According to PBE0, a neutral yttrium antisite on the thallium site in antiperovskite TlY3C (40-atom cell) (remark: doubtful) has a calculated widest gap near the Fermi level of 0.757 eV and a calculated gap between filled and empty levels of 0.757 eV.
According to DFT (PBEsol), an Al4GaP3Sb2(11-20) slab (R3m) (6.1 Å film) has a work function of 5.09 eV.